Computed values

r²SCAN+rVV10 predicts that the etch step (*N)2(*NH)SiF + HF(g) + H2O(g) → (*N)(*NH)SiF2 + *NH + H2O(g) (HF breaking the Si-N back bond (to *N), with H2O as the proton's relay) on (0001)-oriented β-Si3N4 capped with F and NH at respective areal densities of 6.0 and 6.0 per nm² (in-plane cell area of 1.50 nm²) has a zero-point energy correction to the barrier relative to the adsorbed reactant of -0.04 eV, a ΔE_ZPE of the transition state vs. separated reactants of 0.12 eV, a change in zero-point energy on co-adsorption of the two molecules before they react of 0.16 eV and a zero-point energy correction to the reaction energy from separated reactants to separated products of 0.12 eV.

r²SCAN+rVV10 predicts that the reaction O-Fe(iPr-amd)* + NH3 → O-Fe(NH2)* + HiPr-amd (co-reactant's ligand exchange; following O-H* + Fe(iPr-amd)2 → O-Fe(iPr-amd)* + HiPr-amd; the grafted Fe is bonded to one O and one OH of the surface; iPr-amd = N,N'-diisopropylacetamidinato) on alpha-cristobalite SiO2 (101) surface, single silanol coverage 4.9 /nm² (surface supercell of 1.63 nm²) has a ZPE correction to the activation barrier, relative to the adsorbed state of -0.13 eV, a ΔE_ZPE of the TS with respect to the separated reactants of -0.04 eV, a ZPE contribution to the adsorption energy of the precursor state before reaction of 0.10 eV and a zero-point energy correction to the reaction energy from the separated reactants to the separated products of 0.06 eV.

r²SCAN+rVV10 predicts that the reaction N-H* + ZnEt2 → N-ZnEt* + C2H6 (first ligand exchange) on TiN(111) with a full monolayer of NH in the next-layer N positions (surface supercell of 0.93 nm²) has a ZPE correction to the activation barrier, relative to the adsorbed state of -0.12 eV, a ΔE_ZPE of the TS with respect to the separated reactants of -0.11 eV, a ZPE contribution to the adsorption energy of the precursor state before reaction of 0.01 eV and a zero-point energy correction to the reaction energy from the separated reactants to the separated products of 0.02 eV.

r²SCAN+rVV10 predicts that the ligand transfer O* + SOBr2 → O-SOBr* + Br*, which hands Br to a top In atom (originally bonded to 5 O) on bare bixbyite In2O3(111) surface (cell area 1.78 nm²) has a ZPE correction to the activation energy from the adsorbed state of -0.02 eV, a ZPVE correction to the saddle-point energy relative to isolated reactants of 0.00 eV, a zero-point energy contribution to the adsorption energy prior to reaction of 0.02 eV and a ΔZPE of reaction (separated reactants → product) of 0.03 eV.

r²SCAN+rVV10 predicts that the etch step (*Ge)3GeBr + HF(g) → (*Ge)2GeBrF + *GeH (HF breaking the Ge-Ge back bond) on Ge(111) covered by 1 ML H (one per top Ge atom) (cell area 1.25 nm²) has a ZPE correction to the activation energy from the adsorbed state of -0.14 eV, a ZPVE correction to the saddle-point energy relative to isolated reactants of -0.08 eV, a zero-point energy contribution to the adsorption energy prior to reaction of 0.05 eV and a ΔZPE of reaction (separated reactants → product) of 0.00 eV.

r²SCAN+rVV10 predicts that the etch step Br2(g) → Br (on 1 Al) + Br (on 1 O), with the surface's O-Al formed (Br2 breaking its Br-Br bond) on clean (0001) face of α-phase Al2O3 (in-plane cell area of 1.37 nm²) has a zero-point energy correction to the barrier relative to the adsorbed reactant of 0.00 eV, a ΔE_ZPE of the transition state vs. separated reactants of 0.01 eV, a zero-point contribution to the adsorption energy of the reactant of 0.01 eV and a ΔZPE of reaction, from isolated reactants to product of 0.02 eV.

r²SCAN+rVV10 gives the reaction O-InEt2* + H2O → O-InEt(OH)* + C2H6 (co-reactant's ligand exchange; following O-H* + InEt3 → O-InEt2* + C2H6; the grafted In is bonded to one O and one OH of the surface) on hydroxylated wz-ZnO(0001) with 5.6 bridging OH per nm² (surface supercell of 1.08 nm²) (remark: the polar slab has an unscreened field; the saddle covers only a later part of the step) a ZPE correction to the activation barrier, relative to the adsorbed state of -0.13 eV and a ΔE_ZPE of the TS with respect to the separated reactants of 0.01 eV.

r²SCAN+rVV10 predicts that the ligand transfer O* + Hhfac → O-H* + hfac*, which hands hfac to a top Ti atom (originally bonded to 5 O) on bare rutile TiO2(110) (1.15 nm² cell) (remark: sensitive to the slab's thickness) has a ZPE correction to the activation energy from the adsorbed state of -0.02 eV, a ZPVE correction to the saddle-point energy relative to isolated reactants of -0.01 eV, a zero-point energy contribution to the adsorption energy prior to reaction of 0.01 eV and a ΔZPE of reaction (separated reactants → product) of -0.04 eV.

r²SCAN+rVV10 predicts that the etch step (*Si)2SiCl2 + HCl(g) → (*Si)SiCl3 + *SiH (HCl breaking the Si-Si back bond; once the site has reacted with 1 HCl) on (2×1) Si0.5Ge0.5(100) with one chlorine atom chemisorbed on each atom of the surface dimers (silicon atom with starting bonds of 2.06 and 2.07 Å to chlorine and 2.36 and 2.38 Å to silicon, losing the 2.38 Å bond, 1.22 nm² simulation cell) (remark: includes the strain of a crowded layer; one random arrangement of the alloy; other bonds change too) has a zero-point energy correction to the barrier relative to the adsorbed reactant of -0.06 eV, a ΔE_ZPE of the transition state vs. separated reactants of -0.05 eV and a ΔZPE of reaction, from isolated reactants to product of 0.02 eV.

r²SCAN+rVV10 gives the ligand transfer F* + HCOOH → HCOO* + HF, which hands HCOO to a top Zr atom (originally bonded to 6 F) on beta-ZrF4 (100) (cell area 1.54 nm²) (remark: the saddle may be that of another motion) a ZPE correction to the activation energy from the adsorbed state of -0.09 eV and a ZPVE correction to the saddle-point energy relative to isolated reactants of -0.01 eV.

r²SCAN+rVV10 predicts that the ligand transfer F* + Sn(acac)2 → acac* + SnF(acac), which hands acac to a top Sn atom (originally bonded to 6 F) on SnF4 (001) (cell area 1.65 nm²) (remark: the saddle covers only a later part of the step) has a ZPVE correction to the energy barrier measured from the first point of the pathway of -0.01 eV and a ZPVE correction to the saddle-point energy relative to isolated reactants of 0.00 eV.

r²SCAN+rVV10 gives the etch step Br2(g) → Br (held as an anion, near the surface but with no covalent bond to it) + Br (on a further Si and its neighbour Si), with the surface's Si-Si parted (the first reaction of Br2 near the Si-Si dimer bond of (*Si)2(*SiH)SiBr) on silicon (100) surface in the 2×1 reconstruction with one hydrogen atom at each end of every dimer (in-plane cell area of 1.18 nm²) a zero-point energy correction to the barrier relative to the adsorbed reactant of 0.01 eV, a ΔE_ZPE of the transition state vs. separated reactants of 0.00 eV, a zero-point contribution to the adsorption energy of the reactant of 0 eV and a ΔZPE of reaction, from isolated reactants to product of 0.02 eV.

r²SCAN+rVV10 predicts that the etch step CH2F2(g) → CH2F (on 1 O) + F (on 1 Ge) (CH2F2 breaking its C-F bond) on bare rutile GeO2(110) slab (in-plane cell area of 1.07 nm²) (remark: sensitive to the slab's thickness) has a zero-point energy correction to the barrier relative to the adsorbed reactant of -0.04 eV, a ΔE_ZPE of the transition state vs. separated reactants of 0.01 eV, a zero-point contribution to the adsorption energy of the reactant of 0.05 eV and a ΔZPE of reaction, from isolated reactants to product of 0.06 eV.

r²SCAN+rVV10 predicts that the reaction SiH3(NiPr2) → SiH3* + NiPr2* (dissociative adsorption) on Mo(110), with half a layer of O in threefold hollows (2×1) (1.12 nm² cell) has a ZPE correction to the activation barrier, relative to the adsorbed state of -0.04 eV, a ΔE_ZPE of the TS with respect to the separated reactants of -0.06 eV, a ZPE contribution to the adsorption energy of the precursor state before reaction of -0.02 eV and a ΔZPE of reaction (separated reactants → product) of -0.04 eV.

r²SCAN+rVV10 predicts that the reaction SiH2* → SiH* + H* (further dissociation; following SiH4 → SiH3* + H* and then SiH3* → SiH2* + H*; the grafted Si is bonded to three Co of the surface) on bare Co(0001) (0.84 nm² cell) has a ZPE correction to Ea of -0.05 eV and a zero-point vibrational contribution to the energy of reaction of 0.00 eV.

r²SCAN+rVV10 predicts that the reaction O-H* + O-Mg(C5H5)* → (O)2Mg* + CpH (later ligand exchange; following O-H* + MgCp2 → O-Mg(C5H5)* + CpH; the grafted Mg is bonded to two O and one OH of the surface) on hydroxylated monoclinic HfO2(001) surface bearing 7.6 bridging OH per nm² (simulation cell of area 1.06 nm²) has a zero-point vibrational energy correction to the activation barrier of -0.11 eV and a zero-point energy correction to ΔE, products separated of -0.02 eV.

r²SCAN+rVV10 predicts that the etch step (*Si)3CH + HF(g) → (*Si)3CF + H2(g) (HF replacing H) on 4H-SiC(000-1) surface with each topmost C atom terminated by one H atom (in-plane cell area of 0.98 nm²) (remark: on the hexagonally stacked one of this polytype's two terraces) has a zero-point energy correction to the barrier relative to the adsorbed reactant of -0.23 eV, a ΔE_ZPE of the transition state vs. separated reactants of -0.19 eV, a zero-point contribution to the adsorption energy of the reactant of 0.04 eV and a zero-point energy correction to the reaction energy from separated reactants to separated products of -0.20 eV.

r²SCAN+rVV10 gives the reaction Ga(CH3)3(g) → Ga(CH3)2* + CH3* (dissociative adsorption; Ga(CH3)2 goes to the As atom and CH3 to the In atom) at a threefold atom at the trench's edge and the dimer atom that it bears (bare In and bare As) on clean InAs(001)-β2(2×4) (2.96 nm² cell) a ZPE correction to the activation barrier, relative to the adsorbed state of 0.00 eV, a ΔE_ZPE of the TS with respect to the separated reactants of 0.05 eV, a ZPE contribution to the adsorption energy of the precursor state before reaction of 0.04 eV and a ΔZPE of reaction (separated reactants → product) of 0.04 eV.

r²SCAN+rVV10 predicts that the etch step *In + *AsH2 + HF(g) → *In-F + AsH3(g) (HF turning AsH2 into AsH3, with its F going to In; once the site has reacted with 2 HF) on bare (110)-oriented In0.5Ga0.5As substrate (in-plane cell area of 1.46 nm²) (remark: the alloy is an ordered stand-in; the saddle covers only a later part of the step) has a zero-point energy correction to the barrier relative to the adsorbed reactant of -0.09 eV and a ΔE_ZPE of the transition state vs. separated reactants of -0.05 eV.

r²SCAN+rVV10 predicts that the reaction MeOH → OMe* + H* (dissociative adsorption) on bare AlN(10-10) facet (surface supercell of 0.93 nm²) has a ZPE correction to the activation barrier, relative to the adsorbed state of -0.09 eV, a ΔE_ZPE of the TS with respect to the separated reactants of -0.01 eV, a ZPE contribution to the adsorption energy of the precursor state before reaction of 0.08 eV and a ΔZPE of reaction (separated reactants → product) of 0.06 eV.

r²SCAN+rVV10 gives the ligand transfer F* + TiCl4 → Cl* + TiFCl3, which hands Cl to a top Y atom (originally bonded to 3 O and 3 F) on fluorinated bixbyite Y2O3(111) with 3.1 F/nm² (cell area 1.94 nm²) (remark: the reagent may bind far more strongly at the surface's O; the saddle covers only part of the step) a ZPE correction to the activation energy from the adsorbed state of -0.02 eV.

r²SCAN+rVV10 gives the reaction O-H* + O-La(C5H5)2* → (O)2La(C5H5)* + CpH (later ligand exchange; following O-H* + LaCp3 → O-La(C5H5)2* + CpH; the grafted La is bonded to one O and two OH of the surface) on hydroxylated hexagonal La2O3(0001), with 10.0 OH per nm² (1.20 nm² cell) a ZPE correction to Ea of -0.09 eV and a zero-point vibrational energy (ZPVE) correction to the reaction energy for forming the separated products of -0.03 eV.

r²SCAN+rVV10 predicts that the reaction Bi(CH3)3(g) → Bi(CH3)2* + CH3* (dissociative adsorption; Bi(CH3)2 goes to the P atom and CH3 to the In atom) at two bonded surface atoms (bare In and bare P) on clean InP(110) (1.47 nm² cell) has a ZPE correction to the activation energy relative to the adsorbed state of -0.04 eV, a change in zero-point energy from the separated reactants to the transition state of -0.02 eV, a zero-point vibrational energy (ZPVE) correction to the adsorption energy prior to reaction of 0.02 eV and a ΔZPE of reaction from the separated reactants to the product of 0.01 eV.

r²SCAN+rVV10 gives the reaction SiH3* + H* → SiH4(g) (recombinative desorption) at an adatom and the nearest rest atom (N-SiH3 and In-H) on otherwise H-capped (2×2) InN(0001) bearing adatoms of nitrogen (surface supercell of 1.30 nm²) (remark: the reference surface relaxed to a lower form) a ZPE correction to Ea of 0.00 eV.